Calculated properties

monoclinic HfO2 (P21/c, no. 14), defect pair of copper at an interstitial site and yttrium replacing hafnium, charge -1, spin 1/2, about C1 symmetry, nucleus: O with 4 Hf at 2.10 to 2.32 Å and 1 Cu at 2.19 Å, 2.19 Å from the atom with the most spin | HSE06 hybrid DFT (remark: this charge is never the stable one) | principal component of A(¹⁷O) with the smallest absolute value -42.2 MHz | intermediate-magnitude principal value of the ¹⁷O hyperfine tensor -42.3 MHz | ¹⁷O A-tensor eigenvalue of largest magnitude -73.7 MHz | core correction A1c to the ¹⁷O Fermi-contact hyperfine coupling 7.85 MHz
SiO2(101) (α-cristobalite, single SiOH: 4.9 nm⁻²), O atom (in CH3O3Zn; bonded to O and Zn; accepting an H bond from O) of the adsorbed product of the step O-ZnMe* + O3 → O-Zn(OOOMe)* (earlier: ZnMe2 binds at O-H and loses Me as CH4), adsorption density 0.61 nm⁻² | HSE06 ΔSCF on r2SCAN+rVV10 geometries (remark: its lab check passed, but had no case like this; the product may have lower forms; less sure, as electrons probably drifted into a level that the hole pulls down) | O 1s binding energy (referenced to the vacuum level of the adsorbate-free surface, calibrated to one measured line) 538.05 eV | EB(O 1s) − EB(substrate O 1s) 0.09 eV
unmodified rhodium (111), ordered monolayer of the sulfonic acid C8H18O3S (R-SO3H → RSO3* + ½ H2, R = octyl), 1-molecule cell, 4.02 molecules/nm² | rev-vdW-DF2 | N_gauche in the tails 0 per cell | average number of bonds anchoring the adsorbate to the surface 3 per molecule | average length of the bonds between the molecule's oxygen and surface rhodium 2.22 Å
bare Mo(110), band of the C-C stretch of CH bonded to two C, Mo and Pt (mixed with the bend of CH bonded to two C and three Mo; the higher in wavenumber of 2 such; one mode per cell) at the reacting site after the step Pt(MeCp)Me3 → Pt(MeCp)Me2* + Me*, 1.1 nm² cell | DFT (PBEsol) (remark: not checked against measurements; other bonds also changed, which the equation doesn't show; the product may have lower forms) | per-cell infrared absorption intensity for light polarized normal to the surface 0.2 km/mol